Calculations on a free-standing (110) film of 5 cation layers cut from polar orthorhombic (Pmn21) HfO2 (indexed on a 3.4 × 5.1 × 3.8 Å cell, at +3% biaxial strain, bare) with r2SCAN+rVV10 (remark: not checked against measurements) yield a cation layer 1 effective coordination number (layers numbered from the surface, mean of top and bottom) of 5.2, a cation layer 2 effective coordination number (layers numbered from the surface, mean of top and bottom) of 6.7 and a cation layer 3 effective coordination number (layers numbered from the surface, mean of top and bottom) of 6.7.

Calculations on the reaction SiH4(g) + H* → SiH3* + H2(g) (exchange with a surface group; the molecule's Si atom gives one of its own H atoms to the leaving group, and takes the surface's) at a surface Si atom on H-covered Si(001)-2×1, with one C atom just under the site (2.36 nm² cell) with RPBE//r2SCAN+rVV10 (remark: not checked against measurements) yield a forward reaction barrier from the adsorbed state of 2.25 eV, a TS energy vs. separated reactants of 2.43 eV, an activation energy of the reverse reaction starting from the adsorbed products of 2.24 eV and an overall energy barrier including desorption (largest rise from any state to a later one) of 2.43 eV.